First-principles data

MgZn3S3Se (space group Amm2), (001) biaxial strain, ε = -1%
functional: DFT (r2SCAN)
remark: without LO-TO splitting
highest zone-center phonon frequency: 358 cm-1

NaLi2LaP2 (space group P-3m1)
functional: hybrid DFT (HSE06)
mean electron effective mass: 0.43 m_e

BaNiCu (space group P-6m2)
functional: SG4
bulk modulus: 53 GPa

Al3NPAs (space group P3m1)
functional: PET-OMAD-S (machine-learned potential)
lowest optical phonon at the zone centre (negative if imaginary): 77.75 cm⁻¹